Compound & Space group & Theory & Remark & Result \\
\hline
FrAgSnF6 & P312 & hybrid DFT (HSE06) & - & Voigt–Reuss–Hill shear modulus 6.31 GPa; VRH Young's modulus 17.02 GPa; elastic modulus C11 34.16 GPa; elastic modulus C12 23.50 GPa; elastic modulus C13 11.79 GPa; elastic modulus C33 19.92 GPa \\
BaPd2Zn2 & Fmmm & DFT (PBEsol) & doubtful: the cells may differ in a second way, such as a distortion that only some of them made, so their differences needn't come from the stated change & Voigt–Reuss–Hill shear modulus 15.39 GPa; VRH Young's modulus 42.72 GPa \\